{"formula": "Ni6Sb2O11", "sg": "P-1, No. 2", "xc": "r2SCAN+U", "calculated VBM–CBM gap [eV]": 2.30}
{"formula": "CaAgVO4", "sg": "Fdd2", "xc": "r2SCAN+U", "net spin moment [μB per atom]": 0.00}
{"formula": "LiRu3Si2", "sg": "I4/mmm, No. 139", "case": "element: Si", "xc": "r2SCAN, with a core hole", "site-averaged silicon 2p3/2 XPS binding energy calculated with a core hole [eV]": 99.08, "largest Si 2p3/2 core-level shift between any two sites [eV]": 0.55}
{"formula": "WRh6Pt2Zn", "sg": "P4/mmm, No. 123", "xc": "DFT (r2SCAN)", "atomic volume [Å3/atom]": 14.2}
{"formula": "Rb7Mn8F23", "sg": "Amm2, No. 38", "xc": "PBE0", "calculated VBM–CBM gap [eV]": 5.45}
{"formula": "KPdRuF7", "sg": "C2/c, No. 15", "xc": "DFT (r2SCAN)", "net spin moment [μB per atom]": 0.00}
{"formula": "RbInCrF4", "sg": "Cm, No. 8", "xc": "DFT (r2SCAN)", "mass density [g cm⁻³]": 4.03, "ΔE vs. competing phases [meV/atom]": 222, "E_coh [eV/atom]": 3.92}
{"formula": "LiLuOF2", "sg": "P2_1/c, No. 14", "xc": "DFT (r2SCAN)", "net spin moment [μB per atom]": 0.00}
{"formula": "AgBiSBr2", "sg": "Cmcm, No. 63", "xc": "optB86b-vdW", "mass density [g cm⁻³]": 6.52, "ΔE vs. competing phases [meV/atom]": -8}
{"formula": "BaZn2(BO3)2", "sg": "P2_12_12_1, No. 19", "xc": "G₀W₀@r2SCAN", "calculated difference between the direct and fundamental G0W0 band gaps without excitonic effects [eV]": 0.12}
{"formula": "Ti2Cu4Zn", "sg": "R-3m, No. 166", "xc": "DFT (r2SCAN)", "atomic volume [Å3/atom]": 13.2}
{"formula": "Ba3Si4B4O17", "sg": "C2/c, No. 15", "xc": "DFT (r2SCAN)", "calculated VBM–CBM gap [eV]": 5.92}